{"formula": "Heusler TiRu₂Sn", "sg": "Fm3̄m", "xc": "HSEsol", "volume [Å³ per atom]": 14.7}
{"formula": "thallium hexafluoroantimonate", "sg": "C2/m", "xc": "PBEsol", "calculated band gap [eV]": 4.21}
{"formula": "Ruddlesden-Popper barium orthostannate", "sg": "I4/mmm", "case": "ε_[100] = +1.5%, uniaxial", "xc": "r²SCAN", "lowest optical phonon at the zone centre (negative if imaginary) [cm⁻¹]": 88.71, "mean lattice thermal conductivity at 300 K [W/(m K)]": 5.419, "lattice thermal conductivity across the c axis at 300 K [W/(m K)]": 5.934, "lattice thermal conductivity along the c axis at 300 K [W/(m K)]": 4.388, "mean lattice thermal conductivity at 300 K with a single isotope of each element [W/(m K)]": 5.444}
{"formula": "Ca1 F6 Th1", "sg": "Fm3̄m", "xc": "HSE06", "lowest optical phonon at the zone centre (negative if imaginary) [cm⁻¹]": 32.83}
{"formula": "FeAl", "sg": "Imma", "case": "at 4 GPa", "xc": "PET-OMat-S (machine-learned potential)", "lowest optical phonon at the zone centre (negative if imaginary) [cm⁻¹]": 160.6}
{"formula": "Ca1 Mg1 O2", "sg": "R3̄m", "case": "in the MgCdO₂ lattice", "xc": "r²SCAN", "static dielectric constant": 11.8}
{"formula": "hafnium titanate", "sg": "P2/c", "case": "in the HfZrO₄ lattice", "lab value": "HfTiO4 (orthorhombic, Pbcn): optical gap 3.42 eV (film, annealed, indirect allowed transition, XPS Hf:Ti 0.38:0.62, optical absorption)", "xc": "r²SCAN", "calculated band gap [eV]": 3.01}
{"formula": "Br6 K1 Na1 Te1", "sg": "P312", "case": "uniaxial ε_[112̄0] = +1%, ε⊥ = 0", "xc": "PET-OMat-S (machine-learned potential)", "energy relative to the unstrained cell [meV/atom]": 0.198, "uniaxial stress, positive in tension [GPa]": 0.158}
{"formula": "Ca3 Fe2 O9 Pb1", "sg": "P3̄m1", "xc": "HSE06", "net magnetic moment [μB per atom]": 0.40}
{"formula": "half-Heusler LiCdSb", "xc": "HSE06", "calculated band gap [eV]": 1.03}
{"formula": "Ru3 V1", "sg": "Pm3̄m", "xc": "PBEsol", "elastic constant C44 [GPa]": 200.4, "Poisson's ratio (Hill average)": 0.287, "longitudinal speed of sound in a polycrystal [km/s]": 6.780, "transverse speed of sound in a polycrystal [km/s]": 3.707, "elastic Debye temperature [K]": 519.9}
{"formula": "Cu1 Sc1 Te2", "sg": "I4̄2d", "xc": "PET-MAD-S 1.6 (machine-learned potential)", "formation energy [eV per atom]": -0.76}